MnFe₂PtPd₂ (P4mm), lattice parameters set to MnFe₂PtNi₂ values | PBEsol | density of states within about 0.4 eV of the Fermi level: 0.965 states/eV per atom | largest spin moment on one atom: 2.755 μB
La₄Ni₄Ge₂AsP (Imm2) | vdW-DF3-opt1 | density of states within about 0.4 eV of the Fermi level: 0.708 states/eV per atom
La₄In₃ (R3̄) | SOGGA | density of states within about 0.4 eV of the Fermi level: 1.006 states/eV per atom
Ni₄AgSe₈ (F4̄3m), +1.6% uniaxial deformation along [111] | LDA | density of states within about 0.4 eV of the Fermi level: 0.623 states/eV per atom